Calculations on Cd3Mg4S4Se3 [R3m] (+1.2% biaxial strain in the (11-20) plane) with PET-OMat-S (machine-learned potential) yield an E<sub>strain</sub> of 1.918 meV atom⁻¹ and a mean in-plane stress (negative in compression) of 0.977 GPa.